Calculated properties

At the r2SCAN meta-GGA level, KAgPtF6 (P312) (-1% biaxial strain in the (0001) plane) shows an out-of-plane strain ε⊥ for the (0001) orientation of 2.026 %.
At the PET-OMat-S (machine-learned potential) level, Ga4AlBN6 (P3m1) (remark: without LO-TO splitting) shows an ω_max(Γ) of 1107 cm^-1.